Computed values

compound	symmetry	system	theory	remark	result
SnSi11	C222	-1.6% biaxial strain in the (001) plane	r²SCAN	-	a 2.673 Å; cell length b 6.747 Å; lattice parameter c 21.18 Å; density ρ 3.717 g/cm3; average nearest-neighbor distance ⟨d_NN⟩ 2.477 Å; smallest first-neighbour distance of tin 2.673 Å
RbAuC2N2	R-3	-	PBE	doubtful	harmonic average of the effective mass of holes over crystal directions 1.732 m_e